Ruddlesden-Popper Sr2TiO4 in I4/mmm
functional: HSE06
birefringence Δn (λ = 193 nm, HSE06 bands): 0.018
HSE06 refractive index at 193 nm: 2.17